Calculated properties

crystal  space group  system  method  remark  result
monoclinic ZrO2  P21/c  F on O's site next to Si on Zr's site, charge 0, spin 1/2, on the O site with 4 Zr at a mean 2.21 Å, about C1 symmetry, nucleus: Si with 3 O at 1.66 to 1.68 Å, part of the defect and with the most spin  r2SCAN on HSE06 geometries  this charge is never the stable one  net spin on the atom (in its Voronoi cell) 0.608 electrons
Ni$_3$Si  Pm$\bar{3}$m  iodine hopping between interstitial positions, I replacing Si at rest, the Si atom kicked out, gas reference HI and H$_2$ at 1 bar each, dilute, no compounds formed  r2SCAN+rVV10 + harmonic transition-state theory on rescaled r2SCAN geometries and vibrations  not checked against measurements; the lowest interstitial has a host atom off its site, which may take a high barrier to reach; the whole cell distorts with the interstitial, so it may depend much on the cell's size; the small cell strains the interstitial, raising its energy; the small cell strains the saddle, raising its energy; one saddle of the network is mostly a move of host atoms, with an assumed prefactor; a lower path may have been missed; reaching this path from the most stable site may cost more  log10 of the permeability in atoms/(m s) (100 °C) -118.8; log10 of the permeability in atoms/(m s) (400 °C) -58.4; log10 of the permeability in atoms/(m s) (800 °C) -30.2